DFT results

Formula, Space group, System, Method, Remark, Result
a-Al2O3 on a-InGaZn4O7, -, Al atom (bonded to 5 O at 1.80 to 1.98 Å; 2.0 Å from the defect's centre; at the interface) at an O vacancy (charge +2; 0.1 Å into the amorphous Al2O3 from the interface) in a stack, HSE06 ΔSCF, atoms' shifts narrowly missed their lab check; one small model of the interface; includes a wider rearrangement of the stack; the frozen core made Al's shifts 12% off in test molecules, core-level Al 2p binding-energy shift (relative to the same atom without the defect) 0.91 eV
gaseous BPhCl2⁺, -, "doublet, cation of: dichloro(phenyl)borane", ωB97X-D3(BJ), -, Hirshfeld charge on the B atom 0.18 e; Hirshfeld charge on the phenyl ligand 0.81 e; Hirshfeld charge on each Cl atom 0.00 e; Hirshfeld spin population on the B atom 0.00; Hirshfeld spin population on the phenyl ligand 1.01; Hirshfeld spin population on each Cl atom 0.00
Nb2O5 (amorphous), -, "reaction Nb-O + CH3OH → Nb-OCH3 + H-O of one molecule with one Nb-O bond, breaking one 2.05 Å bond, chosen for its low saddle-point energy, between an attacked Nb with 6 O ligands and a leaving O linking 2 Nb at an angle of 135°", r2SCAN+rVV10, "barely checked against measurements; a learned potential made the glass; probably about 0.2 eV too low, to judge by coupled cluster on molecules; the search is unsure in glasses with a metal; the attacked bond doesn't fully break", transition-state energy (relative to the free gas and the empty glass) 0.10 eV; activation barrier (from the molecule's lowest state beside the bond) 1.07 eV
C dangling bond with three C back-bonds near the SiO2-on-diamond(111) interface, -, "0.7 Å into the diamond from interface 1, total charge 0, reaction: C• + HF → C-F + H", r2SCAN + harmonic transition-state theory, one path at one site in one model; only H's modes are counted; no tunnelling; not checked against measurements, "kinetic isotope effect on the forward rate, hydrogen over deuterium (at 125 °C) 7.5; kinetic isotope effect on the forward rate, hydrogen over deuterium (at 400 °C) 3.2; kinetic isotope effect on the reverse rate, hydrogen over deuterium (at 125 °C) 1.4; kinetic isotope effect on the reverse rate, hydrogen over deuterium (at 400 °C) 1.4"
water attack facilitated by NH3(aq) on the SiN_x model cluster Si(NHSiH3)(NH2)2-NH2 with rupture of the Si–N bond, -, "3 added explicit waters, c(etchant) = 1 mol/L, along the associative path", r2SCAN-D4/SMD//B3LYP-D4, this method missed its lab check; the change with temperature is unreliable; ωB97M-V's Si-N barriers are far below those from measured etch rates, "log10 of the Eyring rate per bond in s⁻¹ (80 °C, 1 mol/L of etchant) 3.5"
O vacancy near the interface of monoclinic HfO2 with its (001) face on amorphous SiO2, -, "1.7 Å into the monoclinic HfO2 from interface 2, total charge +1, reaction: H in the O vacancy → the vacancy + H on a nearby anion", HISS + transition-state theory with a kT/h prefactor, one path at one site in one model; not checked against measurements, log10 of the zero-point-corrected forward rate per second (at 125 °C) -23.5; log10 of the zero-point-corrected forward rate per second (at 400 °C) -8.4; log10 of the zero-point-corrected reverse rate per second (at 125 °C) 2.6; log10 of the zero-point-corrected reverse rate per second (at 400 °C) 7.0
reaction Ir(MeCp)(cod)* → Ir(cyclo[CCH2CH2CHCHCH2CH2CH])(MeCp)* + H* on Ir(100), -, "cod: 1,5-cyclooctadiene", rev-vdW-DF2, -, C-H distance in the transition state (breaking bond) 1.56 Å; magnitude of the transition state's imaginary frequency (rigid slab) 930 cm-1; net Bader charge on the adsorbate in the transition state 0.32 e; zero-point correction to the forward barrier -0.20 eV
Al3O3N (amorphous), -, "reaction Al-N + H2 → Al-H + H-N of one molecule with one Al-N bond, local geometry of one 1.92 Å bond selected for an energetically low transition state: target Al linked to 1 O and 3 N, outgoing N to 4 Al with back bonds at 101°, 106° and 133° to the reacting bond", transition-state theory on r2SCAN+rVV10, not checked against measurements; a learned potential made the glass; other bonds change too; no tunnelling or back reaction, "log10 of the prefactor in s⁻¹ (including the zero-point term, 25 °C) 12.7; log10 of the prefactor in s⁻¹ (including the zero-point term, 400 °C) 12.6; log10 of the prefactor in s⁻¹ (including the zero-point term, 900 °C) 12.4"
"Cd-doped InAlP2 (P-4m2, 3.12% of Al sites substituted, 3.4×10²⁰ cm⁻³)", -, "ordered alloy, periodic dopants in charge state q = 0, undoped lattice parameters from r2SCAN, w/o SOC", TASK on r2SCAN geometries, the same calculation in HSE06 missed its lab check, optical effective mass (undoped host with as many holes in jellium) 0.581 m_e; unscreened plasma energy (undoped host with as many holes in jellium) 0.898 eV
"hydroxylated α-Al2O3(0001), with 5.1 terminal OH and 5.1 bridging OH per nm²", -, "C atom (bonded to H and 2 C; one of 5 alike) of intact adsorbed aniline, coverage 0.73 per nm²", r2SCAN+rVV10, "at best metastable, as a reacted form is lower; a bond of the surface opens", bond length C-H 1.08 Å; bond length C-C 1.39 Å; height above the adsorbate-free surface's top heavy atom 2.6 Å
bare Al(111), -, "ordered monolayer of the thiol C12H26S (R-SH → RS* + ½ H2, R = dodecyl), 4.84 molecules per nm², 1 per cell", BEEF-vdW on rev-vdW-DF2 geometries, not checked against measurements; a thicker slab binds a little more weakly, "reaction energy per molecule (from the uncoated surface and the gas, negative if favourable) -1.60 eV"
tungsten, Im-3m, "ordered alloy with phosphorus at a site fraction x = 1/16 on the tungsten sublattice, uncharged W15P ordered cell, symmetry Pm-3m, pulled along [100] under uniaxial stress", RPBE, -, true tensile stress (at 1% tensile strain) 3.12 GPa; true tensile stress (at 2.5% tensile strain) 7.39 GPa; true tensile stress (at 5% tensile strain) 13.2 GPa; true tensile stress (at 7.5% tensile strain) 17.5 GPa; true tensile stress (at 10% tensile strain) 20.5 GPa; true tensile stress (at 12.5% tensile strain) 21.9 GPa
"magnesium and zirconium co-doped zinc blende Al0.75Sc0.25N, 8.33 at.% Mg and 8.33 at.% Zr on the cation sublattice", -, "stress-free, Al28Sc12Zr4Mg4N48 SQS supercell, one configuration", r2SCAN+rVV10, -, effective coordination number of Al 4.0; mean bond length of Al 1.914 Å; effective coordination number of Sc 3.9; mean bond length of Sc 2.071 Å; effective coordination number of Mg 4.0; mean bond length of Mg 2.074 Å
α-cristobalite SiO2(101) with 4.9 single silanols per nm², -, "reaction Al-O-H* + AlMe3 → Al-O-AlMe2* + CH4 (next cycle's ligand exchange; following O-H* + AlMe3 → O-AlMe2* + CH4 and then O-AlMe2* + H2O → O-AlMe(OH)* + CH4 and then O-AlMe(OH)* + H2O → O-Al(OH)2* + CH4; the grafted Al is bonded to one O and one OH of the surface), 1.63 nm² cell", RPBE//r2SCAN+rVV10, not checked against measurements; the reference surface relaxed to a lower form; the starting fragment isn't quite the equation's, "adsorption energy before reaction (negative if bound) -0.71 eV; reaction energy (from the separated reactants to the separated products) -1.26 eV; reaction energy (from the separated reactants to the separated products, at the best site found) -1.26 eV; reaction energy (from the separated reactants to the adsorbed products, before desorption) -1.19 eV; desorption energy of the gaseous product -0.07 eV"
amorphous Ru30W45C25 (a-Ru30W45C25), -, rapidly cooled from the liquid state, r2SCAN on PBEsol geometries, a learned potential made the glass, density of states at the Fermi level 0.55 states/(eV atom)
otherwise H-passivated Ge(001)-2×1 surface, -, "reaction GeCl4(g) → GeCl3* + Cl* (dissociative adsorption; GeCl3 goes to the Sn atom and Cl to the Ge atom) at neighbouring atoms of two dimers in one row (bare Ge and bare Sn), A = 2.56 nm² per surface cell", transition-state theory on rev-vdW-DF2//r2SCAN+rVV10, r2SCAN+rVV10 missed its lab check on barriers; a lower path may exist, "log10 of the rate of crossing the barrier in s⁻¹ (from the gas at 1 Torr, per free site, 300 °C) 2.1; log10 of the rate of crossing the barrier in s⁻¹ (from the gas at 1 Torr, per free site, 400 °C) 2.1; log10 of the rate of crossing the barrier in s⁻¹ (from the gas at 1 Torr, per free site, 500 °C) 2.0; log10 of the rate constant of crossing the barrier in s⁻¹ (from the adsorbed state, 300 °C) 10.0; log10 of the rate constant of crossing the barrier in s⁻¹ (from the adsorbed state, 400 °C) 10.3; log10 of the rate constant of crossing the barrier in s⁻¹ (from the adsorbed state, 500 °C) 10.6"